DFT results

crystal, space group, case, method, remark, calculated energy band gap [eV], measured
trigonal CaLaPd2Sb2, "P-3m1, No. 164", -, hybrid DFT (HSE06), -, 0.00, -
rhombohedral Ge3Si5, "R3m, No. 160", -, DFT (r2SCAN), -, 0.74, -
orthorhombic HfSi6V2, "C222, No. 21", -, hybrid DFT (HSE06), -, 0.00, -
monoclinic CGa3GeN3, "Pm, No. 6", -, DFT-PBEsol, -, 2.01, -
monoclinic Ni2Pt2V, "C2/m, No. 12", -, hybrid DFT (HSE06), -, 0.00, -
rhombohedral CSTi2, "R3m, No. 160", -, DFT (LDA), -, 0.00, "CSTi2 (MAX phase, P63/mmc): band gap 0 eV (a metal, no gap)"
orthorhombic Au2V, "Immm, No. 71", -, vdW-DF-cx, not the ground state; doubtful: it relaxed to a cell whose proportions differ from the given one's by over 8%, 0.00, -
Cd4MgS4Se, R3m, "+2.4% biaxial strain in the (11-20) plane, other dimensions held", DFT-PBEsol, -, 0.66, -